With r²SCAN+rVV10, we obtain for a shorted capacitor of polar (Pca21) Hf0.5Zr0.5O2 (111) between Ru(0001) electrodes (6 cation planes thick, ordered alloy, hcp Ru strained to fit the film, abrupt single-domain model, polarization counted from cubic fluorite, with 1/2 N added for each outermost cation at its top interface) (remark: not checked against measurements; such voltages were far off in lab checks, mostly with the wrong sign) a built-in voltage (top electron barrier minus bottom, at zero displacement field) of 0.18 V.
With TASK on r²SCAN+rVV10 geometries, we obtain for an orthorhombic (Pca2_1) Hf0.5Zr0.5O2(001) ferroelectric capacitor with Mo(110) electrodes at zero bias (8 cation planes thick, ordered alloy, bcc Mo strained to fit the film, abrupt single-domain model, polarization counted from cubic fluorite, with 1 O added for each outermost cation at its top interface) (remark: not checked against measurements; such voltages were far off in lab checks, mostly with the wrong sign) a built-in voltage (top electron barrier minus bottom, at zero displacement field) of 0.35 V.